OH-terminated m-HfO2(001) (7.6 bridging OH nm⁻²), surface O atom (bonded to 2 Hf, and to N of the adsorbate; accepting an H bond from O; 0.2 Å below the adsorbate-free surface's top heavy atom) beside reacted NF3 (split into NO (with O from the slab, on O) and 3 × F (on Hf)), at a coverage of 0.95/nm² by HSE06 ΔSCF on r²SCAN+rVV10 geometries (remark: its lab check passed, but had no case like this; other products may be lower; less sure, as electrons probably drifted into a level that the hole pulls down) -> core-level O 1s binding energy (from the vacuum level of the adsorbate-free surface, calibrated to one measured line) 536.80 eV, core-level O 1s binding-energy shift (relative to the substrate's own line) 1.49 eV
(101)-oriented α-cristobalite SiO2 with a single-silanol surface concentration of 4.9 × 10¹⁴ cm⁻², surface O atom (bonded to H and Si, and to Al of the adsorbate; level with the adsorbate-free surface's top heavy atom) beside intact adsorbed Al(OEt)3, at a coverage of 0.61/nm² by r²SCAN ΔSCF on r²SCAN+rVV10 geometries (remark: its lab check passed, but had no case like this) -> core-level O 1s binding energy (from the vacuum level of the adsorbate-free surface, calibrated to one measured line) 539.93 eV, core-level O 1s binding-energy shift (relative to the substrate's own line) 1.95 eV, initial-state part of the O 1s shift (relative to the substrate's own line) 1.68 eV, final-state (screening) part of the O 1s shift (relative to the substrate's own line) 0.27 eV